Task: estimate the MS-B86bl result for the (101) surface of Y3AgZn2 in P4/mmm (13.4 Å film).
Answer: electron work function 3.23 eV

Task: estimate the DFT (PBEsol) result for NiRh<sub>2</sub>Zn<sub>3</sub> in P-3m1 (remark: without LO-TO splitting).
Answer: ω<sub>max</sub>(Γ) 255 cm^-1

Q: What does DFT (PBEsol) give for a substitutional Cs impurity at the Ba site (Cs<sub>Ba</sub>) (site 2 of 2) in Ba<sub>6</sub>F<sub>2</sub>NO<sub>3</sub> in C2/m (1 out of 18)?
A: The mean density of states in a window of roughly ±0.4 eV centred on E<sub>F</sub> is 0.160 states/eV per atom.

Q: What does r2SCAN+SOC give for a (110) slab of AlPtRuZn in F-43m (12.7 Å slab)?
A: The surface energy γ is 2.10 J/m².

Q: What does DFT (PBEsol) give for a neutral Si-site vacancy (V<sub>Si</sub>) (site 2 of 3) in Ca<sub>2</sub>Ni<sub>3</sub>Si<sub>4</sub>Zn in P-4m2 (supercell size: 30 atoms)?
A: The mean density of states in a window of roughly ±0.4 eV centred on E<sub>F</sub> is 0.495 states/eV per atom.

Q: What does DFT (PBEsol) give for Bi substituting for Hf in Ba3Hf2ZrO9 in P-3m1 (1 in 6)?
A: The energy of substitution is 8.53 eV.

Task: estimate the BLYP result for Co<sub>2</sub>La<sub>4</sub>Sn<sub>5</sub> in C2/m.
Answer: mean density of states in a window of roughly ±0.4 eV centred on E<sub>F</sub> 0.818 states/eV per atom

Task: estimate the DFT (PBEsol) result for C<sub>5</sub>MoSi<sub>3</sub>W in R3m (remark: doubtful: the average over energy may be far from the value at the Fermi level itself, and can even change the other way).
Answer: mean density of states in a window of roughly ±0.4 eV centred on E<sub>F</sub> 0.372 states/eV per atom

Task: estimate the DFT (r2SCAN) result for a (100) slab of Ge<sub>2</sub>LaNiRu in I-4m2 (10.2 Å slab).
Answer: calculated band gap 0.00 eV

Q: What does hybrid DFT (HSE06) give for Al<sub>2</sub>NbO<sub>9</sub>Sr<sub>3</sub> in P-3m1?
A: The mean density of states in a window of roughly ±0.4 eV centred on E<sub>F</sub> is 0.292 states/eV per atom, the Hill shear modulus is 96.99 GPa, the VRH Young's modulus is 245.9 GPa, the elastic stiffness constant C<sub>11</sub> is 309.4 GPa, the elastic stiffness constant C<sub>12</sub> is 119.5 GPa and the elastic stiffness constant C<sub>13</sub> is 98.77 GPa.

Q: What does DFT (LDA) give for CuFe<sub>2</sub>HfZr in Cc (remark: doubtful: it includes the strain energy of another functional's geometry)?
A: The heat of formation is -0.17 eV atom⁻¹.

Q: What does optPBE-vdW give for CuTe<sub>2</sub>Zr<sub>6</sub> in P-62m (remark: doubtful: it includes the strain energy of another functional's geometry)?
A: The heat of formation is -0.48 eV atom⁻¹.

Task: estimate the PET-MAD-S 1.6+D3(BJ) (machine-learned potential) result for Mg2HgZnS4 in P3m1.
Answer: Hill shear modulus 19.73 GPa, VRH Young's modulus 53.58 GPa, elastic stiffness constant C<sub>11</sub> 88.57 GPa, elastic stiffness constant C<sub>12</sub> 50.94 GPa, elastic stiffness constant C<sub>13</sub> 44.55 GPa and elastic stiffness constant C<sub>33</sub> 107.8 GPa

Task: estimate the hybrid DFT (HSE06) result for As<sub>3</sub>Ba<sub>2</sub>Cu<sub>3</sub>Sr in R32.
Answer: Hill shear modulus 37.57 GPa, VRH Young's modulus 91.93 GPa, largest normal-mode wavenumber at the simulation cell's Brillouin-zone center 207.9 cm^-1, energy of mixing ΔE<sub>mix</sub> (reference states: SrCuAs and BaCuAs, both in space group P-6m2) 8.131 meV/atom, Poisson's ratio (Voigt–Reuss–Hill average) 0.224 and v<sub>L</sub> (polycrystal) 4.241 km s⁻¹

Q: What does PBEsol+DMFT give for a (110) slab of HfMnRhTi in P4mm (6.5 Å slab)?
A: The highest long-lived on-site d-electron moment in the paramagnetic (PM) phase is 2.344 μ_B and the largest instantaneous d-electron local moment is 2.860 μ_B.

Task: estimate the DFT (PBEsol) result for a substitutional Cd impurity at the Ca site (Cd<sub>Ca</sub>) in Ca<sub>3</sub>InO in Pm-3m (1 out of 21).
Answer: mean density of states in a window of roughly ±0.4 eV centred on E<sub>F</sub> 0.465 states/eV per atom

Q: What does hybrid DFT (HSE06) give for the (100) surface of ZrTaCoSi2 in I-4m2 (7.5 Å film) (remark: doubtful)?
A: The electron work function is 4.30 eV.

Task: estimate the MACE-MPA-0 (machine-learned potential) result for a substitutional Bi impurity at the Hg site (Bi<sub>Hg</sub>) in cinnabar-type mercury selenide (1 out of 12).
Answer: energy of substitution -0.40 eV

Q: What does r2SCAN+rVV10 give for a neutral Ga-on-Mn antisite defect (Ga<sub>Mn</sub>) in Cu<sub>2</sub>GaMnSe<sub>4</sub> in I-42m (32 atoms per supercell, pure elements as reference) (remark: doubtful: it includes the strain energy of another functional's geometry)?
A: The energy of formation is 0.08 eV.

Q: What does DFT (r2SCAN) give for a substitutional Mg impurity at the Hf site (Mg<sub>Hf</sub>) in HfB<sub>2</sub> (hafnium diboride) in P-3m1 (1 out of 18)?
A: The cell parameter a is 3.132 Å, the lattice constant c is 3.483 Å, the mean distance between the dopant and its 12 nearest neighbours is 2.500 Å and the change in cell volume per atom is -0.141 %.

Q: What does DFT (LDA) give for a substitutional S impurity at the Bi site (S<sub>Bi</sub>) in AgBiMg in P4/nmm (1 out of 8)?
A: The mean density of states in a window of roughly ±0.4 eV centred on E<sub>F</sub> is 0.280 states/eV per atom.

Q: What does MS0 give for a sheet of I<sub>6</sub>Mn<sub>2</sub>Pb in C2/m (1-layer-thick film)?
A: The calculated band gap is 2.52 eV.

Q: What does HISS give for a sheet of Au<sub>3</sub>O<sub>6</sub>Tl in C2/m (1-layer-thick film)?
A: The calculated band gap is 4.11 eV.

Q: What does SevenNet-0 (machine-learned potential) give for a (100) slab of Co<sub>2</sub>NiTa in I-4m2 (7.2 Å slab)?
A: The surface energy γ is 2.13 J/m².

Task: estimate the vdW-DF2 result for AgAuCu<sub>4</sub>Y<sub>6</sub> in I4/mmm.
Answer: mean density of states in a window of roughly ±0.4 eV centred on E<sub>F</sub> 0.821 states/eV per atom

Task: estimate the DFT (r2SCAN) result for Pb substituting for Al in MoSi2-type Au2Al in I4/mmm (1 in 9).
Answer: energy of substitution 2.18 eV

Q: What does r2SCAN+D3(BJ)-ATM give for a (001) slab of RhTi<sub>2</sub> in Cmcm (6.5 Å slab) (remark: doubtful: it includes the strain energy of another functional's geometry)?
A: The surface energy γ is 2.34 J/m².

Q: What does DFT (r2SCAN) give for Ge<sub>2</sub>Ni<sub>2</sub>Pd in Pm?
A: The V/N is 13.4 A^3/atom.

Task: estimate the hybrid DFT (HSE06) result for Nb<sub>3</sub>V<sub>5</sub> in Cmmm.
Answer: calculated band gap 0.00 eV

Q: What does HISS give for a sheet of MoTlOI4 in C2 (3 layers) (remark: not the ground state)?
A: The largest atomic spin magnetic moment is 0.539 μ_B.

Task: estimate the HISS+SOC result for the (11-20) surface of CdZn4S2Te3 in R3m (4.2 Å film).
Answer: ionization potential 6.42 eV

Task: estimate the hybrid DFT (HSE06) result for a (100) slab of F<sub>8</sub>NiPd<sub>2</sub> in C2/m (8.9 Å slab) (remark: not the ground state; doubtful: it includes the strain energy of another functional's geometry).
Answer: surface energy γ 0.75 J/m²